According to revPBE, a thin film exposing the (111) face of Al (approx. thickness 9 Å, In instead of the outermost Al) (remark: doubtful) has an average DOS within approximately ±0.2 eV of the Fermi level of 0.357 states/eV per atom.
At the PBE level, a neutral Na vacancy (next to 3 Cl and 3 I) in Cl1 I2 Na3 (space group P-3m1) (24 atoms per supercell) (remark: doubtful: the moment doesn't fit the electron count, so bands are partly filled on this k-mesh) shows a total spin moment per cell of 0.554 μ_B and a max. atomic spin moment ms of 0.103 μ_B.
At the PBE+D3(BJ) level, an ultrathin sheet of Fe1 Mn1 Se1 Te1 (space group Pmm2) (2-layer) (remark: doubtful) shows an E_vac − EF of 4.24 eV.
According to PBEsol, Ag1 Pt2 Zn1 (space group P4/mmm) has a unit-cell edge length a of 3.955 Å and a c-axis length of 3.820 Å.